{"formula": "gaseous SeMe(tBu)", "case": "name: (tert-butyl)(methyl)selenium", "xc": "CCSD(T)//ωB97X-D3(BJ)", "remark": "not checked against measurements", "adiabatic ionization energy (AIE) [eV]": 8.02}
{"formula": "gaseous BH2(NiPr2)", "case": "name: (diisopropylamino)borane", "xc": "B2GP-PLYP-D3(BJ)//ωB97X-D3(BJ)", "remark": "not checked against measurements", "adiabatic ionization energy (AIE) [eV]": 8.60}
{"formula": "gaseous GaMe2(NEtMe)", "case": "name: (ethylmethylamido)dimethylgallium", "xc": "CCSD(T)//ωB97X-D3(BJ)", "remark": "not checked against measurements", "adiabatic ionization energy (AIE) [eV]": 7.48}
{"formula": "gaseous CoF(iPr-amd)", "case": "name: (N,N'-diisopropylacetamidinato)fluorocobalt", "xc": "PBE0-D3(BJ)//ωB97X-D3(BJ)", "remark": "not checked against measurements; a ground state's spin is unsure", "adiabatic ionization energy (AIE) [eV]": 7.42}
{"formula": "gaseous SbCl2(SMe2)", "case": "name: dichloro(dimethyl sulfide)antimony", "xc": "ωB97M-V//ωB97X-D3(BJ)", "remark": "not checked against measurements", "adiabatic ionization energy (AIE) [eV]": 6.34}